1. AlCo2W (#123): MACE-MPA-0 (machine-learned potential) c44 149.3 GPa, Voigt-Reuss-Hill Poisson ratio ν_VRH 0.294, longitudinal acoustic velocity (polycrystalline average) 6.194 km/s, polycrystalline transverse sound velocity 3.344 km/s, elastic-constant Debye temperature T_D 481.5 K
2. NaCl-type LaTe: DFT (r2SCAN) c44 9.44 GPa, Voigt-Reuss-Hill Poisson ratio ν_VRH 0.325